Simulation summary

compound & system & method & remark & thermochemical threshold energy at 0 K [eV] \\
\hline
the gas-phase dissociative ionization e⁻ + YCl3(AsH3) → YCl2(AsH3)⁺ + Cl + 2 e⁻ & - & r2SCAN-D4//ωB97X-D3(BJ) & not checked against measurements & 11.27 \\
electron-impact ion-pair formation from gas-phase SnI$_2$ giving SnI⁺ and I⁻ & - & PBE0-D3(BJ)//ωB97X-D3(BJ) & not checked against measurements & 6.74 \\
gas-phase dissociative electron attachment e⁻ + Cu(acac)(CNMe) → Cu(CNMe) + acac⁻ & CNMe: methyl isocyanide, acac: acetylacetonato & PBE0-D3(BJ)//ωB97X-D3(BJ) & not checked against measurements & 1.66 \\
gas-phase dissociative electron attachment e⁻ + BCl2(NEt2) → BCl(NEt2)⁻ + Cl & - & r2SCAN-D4//ωB97X-D3(BJ) & not checked against measurements & 4.66 \\
gas-phase dissociative electron attachment e⁻ + SiMe2Ph → SiMe2 + Ph⁻ & - & r2SCAN-D4//ωB97X-D3(BJ) & not checked against measurements & 2.44 \\
gas-phase reaction e + AlH$_2$(NH$_2$) → AlH(NH$_2$) + H⁺ + 2e & - & PBE0-D3(BJ)//ωB97X-D3(BJ) & not checked against measurements & 17.07 \\
gas-phase dissociative electron attachment e⁻ + GaCpMe2 → GaCpMe + CH3⁻ & - & PBE0-D3(BJ)//ωB97X-D3(BJ) & not checked against measurements & 3.11 \\
gas-phase dissociative ionization e⁻ + B(OiPr)3 → B(OiPr)2⁺ + OiPr + 2 e⁻ & - & ωB97M-V//ωB97X-D3(BJ) & not checked against measurements & 11.27 \\